First-principles data

Formula & Symmetry & System & Theory & Remark & Surface energy [J/m2] \\
\hline
BaSc$_4$Al$_5$ (110) & P4/mmm, No. 123 & slab thickness = 9.8 Å & DFT (PBEsol) & - & 1.07 \\
Sc$_6$PtSe$_2$ (10$\bar{1}$0) & P$\bar{6}$2m, No. 189 & slab thickness = 12.9 Å & MACE-MPA-0 (machine-learned potential) & - & 0.60 \\
GaAl$_2$P$_3$ (110) & C222$_1$, No. 20 & slab thickness = 10.4 Å & mBEEF & doubtful: it includes the strain energy of another functional's geometry & 1.64 \\
U$_2$Pt$_2$In (100) & P4/mbm, No. 127 & slab thickness = 11.5 Å & PET-OMat-S (machine-learned potential) & not the ground state & 1.43 \\
hexagonal Na$_3$P (10$\bar{1}$0) & P6$_3$/mmc, No. 194 & slab thickness = 17.1 Å & DFT-LDA & doubtful: it includes the strain energy of another functional's geometry & 0.86 \\
CmCl$_3$ (10$\bar{1}$0) & P6$_3$/m, No. 176 & slab thickness = 6.4 Å & DFT (PBEsol) & - & 0.13 \\
Rh5Cu & P4/mmm & (110) surface, 5.7 Å film & DFT (PBEsol) & - & 2.69 \\
EuNiGe$_3$ (100) & I4mm, No. 107 & slab thickness = 4.3 Å & DFT (PBEsol) & - & 1.05 \\
Hf8Sn & I4/mmm & (100) surface, 9.5 Å film & r2SCAN meta-GGA & - & 2.15 \\
TaRhP (010) & Pnma, No. 62 & slab thickness = 5.6 Å & r2SCAN meta-GGA & - & 2.25 \\
Pd$_2$AsSe (001) & P2$_1$/c, No. 14 & slab thickness = 5.7 Å & AM05 & doubtful: it includes the strain energy of another functional's geometry & 0.87 \\
CoPdNi3 & Cm & (010) surface, 7.6 Å film & HISS & doubtful: it includes the strain energy of another functional's geometry & 1.36 \\
CoNiAs & Pnma & (010) surface, 5.2 Å film & DFT-LDA & doubtful: it includes the strain energy of another functional's geometry & 2.02 \\
Ba$_2$IrO$_6$ (110) & Fm$\bar{3}$m, No. 225 & slab thickness = 5.7 Å & r2SCAN meta-GGA & - & 0.44 \\
ordered Mg$_2$PdGa$_{0.5}$Al$_{0.5}$ (11$\bar{2}$0) & P$\bar{6}$m2, No. 187 & slab thickness = 6.6 Å & PET-OMAD-S (machine-learned potential) & - & 1.08 \\
Co$_8$Al (001) & I4/mmm, No. 139 & slab thickness = 7.0 Å & HSE06 hybrid DFT & doubtful: it includes the strain energy of another functional's geometry & 1.75 \\